Simulation summary

| formula | functional | d_min (film–substrate) [angstrom] | interface dipole potential [eV] |
|---|---|---|---|
| hexagonal Ru(10-10)/wurtzite-stannite Cu2MgSiSe4(010) interface | r2SCAN+rVV10 | 2.46 | 0.17 |
| cubic Co2MnGa(111)/trigonal CaZn2P2(0001) interface | r2SCAN+rVV10 | 2.41 | 0.23 |
| Pnma Ni2Si(100) on Pnma GeSe(100) | r2SCAN+rVV10 | 2.27 | 0.41 |
| rhombohedral Ni3S2(10-11)/tetragonal Pb2ZrTiO6(110) [perovskite (100)] interface | r2SCAN+rVV10 | 2.01 | 0.94 |
| CsCl-type ThTe(100)/tetragonal ZrO2(100) interface | r2SCAN+rVV10 | 2.25 | 2.01 |
| Pm-3m ZrRu(100) on Fd-3m Ca2Ta2O7(100) | r2SCAN+rVV10 | 2.03 | 0.62 |
| Pm-3m FeCo(110) on R-3m BaGeF6(01-12) | r2SCAN+rVV10 | 2.07 | 1.02 |
| cubic YSb(100)/cubic AlSb(100) interface | r2SCAN+rVV10 | 2.91 | -1.03 |